Simulation summary

Calculations on P on N's site next to interstitial F in wurtzite GaN in P63mc (net spin 1 μB at charge 0 and 0 μB at charge -1) with r2SCAN + one-dimensional multiphonon theory with HSE06 coupling (remark: one charge is never the lowest (negative U); such values missed their lab check badly, and real capture can be far faster) yield a direct multiphonon electron capture cross-section at 300 K, charge state 0 of 9.3e-18 cm².
With HISS + one-dimensional multiphonon theory with HSE06 coupling, we obtain for the Cl_C–As_Si complex in 4H-carborundum in P6_3mc (Si_h–C_k site pair, total magnetization 1 μ_B (q = +3) and 0 μ_B (q = +2)) (remark: the pair isn't bound at some charges; the repulsion is overstated; such values missed their lab check badly, and real capture can be far faster) a direct nonradiative multiphonon hole capture cross section at T = 300 K, initial charge state +2 of 6.8e-23 cm².
Calculations on Ti on Hf's site next to interstitial Li in monoclinic HfO2 in P21/c (net spin 1 μB at charge +2 and 0 μB at charge +1) with DD-r2SCAN + one-dimensional multiphonon theory with HSE06 coupling (remark: the same atoms are lower as another defect; the host also self-traps holes; from an extrapolated curve; such values missed their lab check badly, and real capture can be far faster) yield a direct nonradiative multiphonon hole capture cross section at T = 300 K, initial charge state +1 of 2.1e-19 cm².
Calculations on a vanadium substitutional on Ti in anatase titanium(IV) oxide (net magnetization 0 μB (q = +1), 1 μB (q = 0)) with r2SCAN + one-dimensional multiphonon theory with HSE06 coupling (remark: the carrier changes its orbital on the way; the host also self-traps holes; such values missed their lab check badly, and real capture can be far faster) yield a direct nonradiative multiphonon hole capture cross section at T = 300 K, initial charge state 0 of 3.1e-20 cm².
Calculations on B on Si's site next to Si on N's site in β-Si3N4 in P63/m (on the N site with 3 Si neighbours at a mean 1.73 Å, net spin 1 μB at charge +1 and 0 μB at charge 0) with DD-r2SCAN + one-dimensional multiphonon theory with HSE06 coupling (remark: the same atoms are lower as another defect; from an extrapolated curve; such values missed their lab check badly, and real capture can be far faster) yield a direct nonradiative multiphonon hole capture cross section at T = 300 K, initial charge state 0 of 3.6e-19 cm².
With HISS + one-dimensional multiphonon theory with HSE06 coupling, we obtain for the point defect V_O in θ-aluminum(III) oxide in C2/m (oxygen site having 3 aluminum neighbours, mean distance 1.83 Å, excess of spin-up over spin-down worth 1 μB at charge +1 and 0 μB at charge 0, charge 0 relaxed to a metastable form) (remark: one charge is never the lowest (negative U); such values missed their lab check badly, and real capture can be far faster) a direct nonradiative multiphonon hole capture cross section at T = 300 K, initial charge state 0 of 3.7e-22 cm².